Calculated properties

Formula  Space group  System  Theory  Remark  Result
C11b NbSi2  I4/mmm  (100) surface, 6.6 Å film  DFT-PBEsol  -  electronic DOS in a window of about ±0.2 eV centered on the Fermi energy 0.488 states/eV per atom
TaNbCTe(1 0 0) slab  Imm2, no. 44  4.8 Å thick layer  DFT-PBE  -  electronic DOS in a window of about ±0.2 eV centered on the Fermi energy 0.848 states/eV per atom
Li-Ru-Ga compound LiRuGa2  Fm-3m, no. 225  (1 1 0) surface, 6.4 Å thick layer  DFT-PBEsol  -  electronic DOS in a window of about ±0.2 eV centered on the Fermi energy 0.492 states/eV per atom
iron iodide FeI2  P-3m1, no. 164  two-dimensional crystal, 4-layer slab  r2SCAN+rVV10  -  electronic DOS in a window of about ±0.2 eV centered on the Fermi energy 0.886 states/eV per atom; spin polarization around the Fermi energy -100 %; maximum local spin moment 3.506 μ_B
LiLaBi2  P4/nmm  (100) surface, 9.1 Å film  DFT-r2SCAN  -  electronic DOS in a window of about ±0.2 eV centered on the Fermi energy 0.388 states/eV per atom
FeB4  Pnnm  -  DFT (LDA)  -  electronic DOS in a window of about ±0.2 eV centered on the Fermi energy 0.366 states/eV per atom
hafnium nickel silicide HfNiSi2  Pmn2_1, no. 31  (1 0 0) surface, 7.7 Å thick layer  optB88-vdW  -  electronic DOS in a window of about ±0.2 eV centered on the Fermi energy 0.377 states/eV per atom
strontium silicide SrSi2  R-3m, no. 166  (11-20) surface, 9.7 Å thick layer  PW91  -  electronic DOS in a window of about ±0.2 eV centered on the Fermi energy 0.504 states/eV per atom
RuCoSi2  -  (001) film, about 9 Å thick, with Ir for the outermost Ru  DFT (LDA)  -  electronic DOS in a window of about ±0.2 eV centered on the Fermi energy 0.579 states/eV per atom
hafnium titanium silicide HfTiSi4  Amm2, no. 38  (0 1 0) surface, 3.6 Å thick layer  DFT-PBE  -  electronic DOS in a window of about ±0.2 eV centered on the Fermi energy 0.925 states/eV per atom
titanium palladium silicide TiPdSi2  P2_1/m, no. 11  (0 1 0) surface, 5.3 Å thick layer  PW91  -  electronic DOS in a window of about ±0.2 eV centered on the Fermi energy 0.688 states/eV per atom
nickel thallium sulfide Ni2TlS2  I4/mmm, no. 139  (1 0 0) surface, 5.6 Å thick layer  DFT-r2SCAN  -  electronic DOS in a window of about ±0.2 eV centered on the Fermi energy 0.829 states/eV per atom
Fe-Cu-Ni compound Fe2CuNi  P4/mmm, no. 123  (1 1 0) surface, 7.1 Å thick layer  vdW-DF-cx  -  electronic DOS in a window of about ±0.2 eV centered on the Fermi energy 0.865 states/eV per atom; spin polarization around the Fermi energy -60.57 %; maximum local spin moment 2.895 μ_B
RuPt  Pmn21  (100) surface, 6.8 Å film  DFT-PBEsol  -  electronic DOS in a window of about ±0.2 eV centered on the Fermi energy 1.477 states/eV per atom
TaWSi4  Cmmm  (010) surface, 12.0 Å film  DFT-PBE  -  electronic DOS in a window of about ±0.2 eV centered on the Fermi energy 0.427 states/eV per atom
titanium vanadium silicide TiVSi4  F222, no. 22  (1 1 0) surface, 6.1 Å thick layer  DFT-PBE  -  electronic DOS in a window of about ±0.2 eV centered on the Fermi energy 0.870 states/eV per atom
ZrS  P4/nmm  -  DFT-PBE  -  electronic DOS in a window of about ±0.2 eV centered on the Fermi energy 0.646 states/eV per atom
iron selenide FeSe  P4/nmm, no. 129  -  DFT (LDA)  doubtful  electronic DOS in a window of about ±0.2 eV centered on the Fermi energy 0.747 states/eV per atom; mean carrier speed at the Fermi energy 2.503 10⁵ m/s
Ir-Cu-Al compound IrCuAl3  P3m1, no. 156  -  revPBE  -  electronic DOS in a window of about ±0.2 eV centered on the Fermi energy 0.201 states/eV per atom
indium gallium telluride In4GaTe5  C2/m, no. 12  (1 0 0) surface, 18.6 Å thick layer  DFT-PBEsol  -  electronic DOS in a window of about ±0.2 eV centered on the Fermi energy 0.423 states/eV per atom
NaLiO4  P2/m  (110) surface, 7.6 Å film  PBE+D3(BJ)  -  electronic DOS in a window of about ±0.2 eV centered on the Fermi energy 0.970 states/eV per atom
B20 MnSi(0 0 1) slab  -  4.5 Å thick layer  WC  -  electronic DOS in a window of about ±0.2 eV centered on the Fermi energy 0.628 states/eV per atom; spin polarization around the Fermi energy -26.74 %; maximum local spin moment 2.667 μ_B
Au3In2Sb  C2/m  (010) surface, 10.5 Å film  DFT-PBE  doubtful  electronic DOS in a window of about ±0.2 eV centered on the Fermi energy 0.368 states/eV per atom
niobium tungsten molybdenum silicide NbWMoSi6  Fmm2, no. 42  (1 0 0) surface, 4.6 Å thick layer  DFT-PBEsol  -  electronic DOS in a window of about ±0.2 eV centered on the Fermi energy 0.672 states/eV per atom